Simulation summary

Formula, Case, Method, Remark, Reaction energy (from the separated reactants to the adsorbed products) [eV]
bare TiN(100), "reaction MoCl5 → MoCl4* + Cl* at a full inhibitor layer of hexafluoroacetylacetone (enol) (bound by Hhfac → C5HO2F6* + ½ H2; 2.8 per nm²), 1.78 nm² cell", r²SCAN+rVV10, "not checked against measurements; a product has no bond to the surface, and might desorb; other bonds change too", -1.29
amorphous HfO2 with 6.7 OH per nm², "reaction O-H* + Ru(tmm)(CO)3 → O-Ru(CO)3(tmm·H)* (Ru(tmm)(CO)3 = tricarbonyl(trimethylenemethane)ruthenium) at a full inhibitor layer of (dimethylamino)trimethylsilane (bound by SiMe3(NMe2) + H* → SiC3H9* + C2H7N; 2.5 per nm²), 1.19 nm² cell", optB88-vdW//r²SCAN+rVV10, not checked against measurements; one patch of a glass that a learned potential made, 0.33